Simulation summary

Within GGA-PBEsol, Hf4Ga3Al (space group Pmm2) is found to have a lowest optical phonon at the zone centre (negative if imaginary) of 51.28 cm⁻¹. Sc3TiSn2N2 (space group P3m1, no. 156) was studied in GGA-PBEsol, where its lowest optical phonon at the zone centre (negative if imaginary) equals 65.10 cm⁻¹. Within SevenNet-0 (machine-learned potential), Lu2Zr2S7 (space group Fd-3m) is found to have a lowest optical phonon at the zone centre (negative if imaginary) of 27.88 cm⁻¹. Within GGA-PBEsol, ScWN3 (space group R3c, no. 161) is found to have a lowest optical phonon at the zone centre (negative if imaginary) of 165.5 cm⁻¹, a mean electronic relative permittivity of 14.08 and a long-wavelength refractive index (mean over directions) of 3.752. CoPtFe6 (space group P-6m2, no. 187) was studied in PET-OMat-S (machine-learned potential) (remark: not the ground state), where its lowest optical phonon at the zone centre (negative if imaginary) equals 101.1 cm⁻¹. Within GGA-PBEsol, NiCuAl2 (space group Cmme, no. 67) is found to have a lowest optical phonon at the zone centre (negative if imaginary) of 109.9 cm⁻¹. Within GGA-PBEsol, UNiP2 (space group P4/nmm) is found to have a lowest optical phonon at the zone centre (negative if imaginary) of 78.63 cm⁻¹. Within GGA-PBEsol, cubic ZrO2 is found to have a lowest optical phonon at the zone centre (negative if imaginary) of 247.4 cm⁻¹, a mean electronic relative permittivity of 5.848, a long-wavelength refractive index (mean over directions) of 2.418 and a birefringence (extraordinary less ordinary index) of 0.000. In experiments on it, the electronic permittivity is 4.8 (cubic) and the refractive index is 2.2536 (cubic, at 361.051 nm, 298 K, yttria-stabilised cubic zirconia). In experiments on ZrO2 (baddeleyite, P21/c), the size of the birefringence is 0.07 (single crystal, at 589 nm). SrIr3Zn2 (space group P6/mmm) was studied in GGA-PBEsol, where its lowest optical phonon at the zone centre (negative if imaginary) equals -62.36 cm⁻¹. Within PET-OMat-S (machine-learned potential), TaSi7C8 (space group P3m1, no. 156) is found to have a lowest optical phonon at the zone centre (negative if imaginary) of 55.05 cm⁻¹. YGeTaO6 (space group P42nm, no. 102) was studied in SevenNet-0 (machine-learned potential), where its lowest optical phonon at the zone centre (negative if imaginary) equals 71.31 cm⁻¹. Within PET-OMat-S (machine-learned potential), FeNi2Au (space group R-3m) is found to have a lowest optical phonon at the zone centre (negative if imaginary) of 61.46 cm⁻¹. PbGe7 (space group P-4m2, no. 115) was studied in PET-OMat-S (machine-learned potential), where its lowest optical phonon at the zone centre (negative if imaginary) equals 38.47 cm⁻¹. Within GGA-PBEsol, Mg4S2SeTe (space group P3m1, no. 156) (+2% biaxial strain in the (0001) plane) is found to have a lowest optical phonon at the zone centre (negative if imaginary) of 37.75 cm⁻¹, a mean electronic relative permittivity of 4.795 and a long-wavelength refractive index (mean over directions) of 2.190. Nb5Au3 (space group P4/mmm) was studied in r2SCAN meta-GGA, where its lowest optical phonon at the zone centre (negative if imaginary) equals 40.05 cm⁻¹. HfNiSi3 (space group Cmmm, no. 65) was studied in PET-OMat-S (machine-learned potential), where its lowest optical phonon at the zone centre (negative if imaginary) equals -41.43 cm⁻¹.